electron-impact fragmentation of MnO(OH) gas into the positive ion MnO⁺ and the negative ion OH⁻
functional: CCSD(T)//ωB97X-D3(BJ)
remark: not checked against measurements
thermochemical reaction threshold ΔE(0 K): 10.62 eV

gas-phase dissociative ionization e⁻ + isoprene → CH3C(CH2)CCH2⁺ + H + 2 e⁻, parent molecule: 2-methyl-1,3-butadiene
functional: ωB97M-V//ωB97X-D3(BJ)
thermochemical reaction threshold ΔE(0 K): 11.43 eV

dissociative electron capture by gaseous RhCl4 to give RhCl3⁻ and atomic chlorine
functional: ωB97M-V//ωB97X-D3(BJ)
remark: not checked against measurements; a ground state's spin is unsure
thermochemical reaction threshold ΔE(0 K): -2.48 eV

dissociative electron capture by gaseous MoH2Cl to give MoHCl + H⁻
functional: PBE0-D3(BJ)//ωB97X-D3(BJ)
remark: not checked against measurements
thermochemical reaction threshold ΔE(0 K): 1.78 eV